Simulation summary

r²SCAN+rVV10 gives benzotriazole adsorbed on amorphous SiO2 with 2.1 OSiMe3 and 2.1 OH per nm² (non-dissociative adsorption, θ = 0.69 nm⁻²) (remark: distant slab atoms move, so it may depend on the cell's size; one small patch, and a learned potential made the glass; the surface is metastable, as it has a lower form) a d_min(H···O) for N-H···O hydrogen bonds donated by the adsorbate of 1.96 Å and a maximum change in N–H bond length upon adsorption of 0.012 Å.